Computed values

- Si(001)-(2×1):H at an in-plane strain of −3.0%, reaction PH3(g) + H* → PH2* + H2(g) (exchange with a surface group; the two bonds swap partners) at a surface Si atom, lateral cell area of 2.22 nm²: ωB97M-V//r2SCAN+rVV10 with a CCSD(T) cluster correction (remark: not checked against measurements) adsorption energy before reaction (negative if bound) -0.23 eV, reaction energy (from the separated reactants to the separated products) -0.24 eV, reaction energy (from the separated reactants to the adsorbed products, before desorption) -0.27 eV, desorption energy of the gaseous product 0.03 eV
- a-SiO2 with 4.1 OH/nm², reaction O-H* + Hf(NEtMe)4 → O-Hf(NEtMe)3* + HNEtMe (first ligand exchange), lateral cell area of 1.45 nm²: ωB97M-V//r2SCAN+rVV10 (remark: not checked against measurements; one patch of a glass that a learned potential made) adsorption energy before reaction (negative if bound) -1.42 eV, reaction energy (from the separated reactants to the separated products) -2.05 eV, reaction energy (from the separated reactants to the adsorbed products, before desorption) -2.51 eV, desorption energy of the gaseous product 0.46 eV